Simulation summary

Q: What does DD-r2SCAN + one-dimensional multiphonon theory with HSE06 coupling give for the point defect Ge(Si) in sinoite (disilicon dinitride oxide) (total spin moment of 0 μB in the 0 charge state and 1 μB in the -1 charge state) (remark: one charge is never the lowest (negative U); from an extrapolated curve; such values missed their lab check badly, and real capture can be far faster)?
A: The σn (direct multiphonon, 300 K, q = 0) is 1.8e-16 cm².

Task: estimate the HISS + one-dimensional multiphonon theory with HSE06 coupling result for a vanadium atom occupying a boron lattice site in c-boron nitride (total spin moment of 2 μB in the 0 charge state and 3 μB in the -1 charge state) (remark: from an extrapolated curve; such values missed their lab check badly, and real capture can be far faster).
Answer: σn (direct multiphonon, 300 K, q = 0) 3.3e-14 cm²